{"compound": "the product complex of the gas-phase ligand exchange ReCl5 + Zn(C2H5)2 → Re(C2H5)Cl4 + Zn(C2H5)Cl", "system": "triplet", "method": "ωB97X-D3(BJ)", "rhenium–chlorine distance for the bond that the reaction cleaves [angstrom]": 2.47, "MBO of the Re–Cl bond that breaks in the reaction": 0.62, "zinc–carbon distance for the bond that the reaction cleaves [angstrom]": 4.19, "MBO of the Zn–C bond that breaks in the reaction": 0.00, "rhenium–carbon distance for the bond that the reaction forms [angstrom]": 2.11, "Mayer bond index of the Re-C bond that the reaction creates": 0.92}